Simulation summary

formula & symmetry & system & method & result \\
\hline
Ba3Al3As5 & R-3c & Ba vacancy, site 12c at 0 0 0.1 & r²SCAN+rVV10 with HSE06 band edges & unpaired electrons (charge 0) 0.00; unpaired electrons (charge -1) 1; unpaired electrons (charge -2) 0.00 \\
KSb2Se4 & P-1 & (011) surface, ending in Se over Se and K, from the bulk band edges & HSE06 & ionization potential 4.91 eV \\